We ran RPBE//rev-vdW-DF2 on the Si-precovered Ru(10-15) slab (5.9 Si atoms/nm²) with adsorbed Ru(acac)3 (1.69 nm² cell, acac: acetylacetonate) (remark: the same calculation in rev-vdW-DF2 missed its lab check on clean surfaces) and found that its E_ad (negative = bound) is 1.65 eV.
We ran RPBE//rev-vdW-DF2 on CH3 adsorbed on Ir(211) precovered with 1.6 (MeCp) per nm² (1.82 nm² cell) (remark: the same calculation in rev-vdW-DF2 missed its lab check on clean surfaces) and found that its E_ad (negative = bound) is -2.03 eV.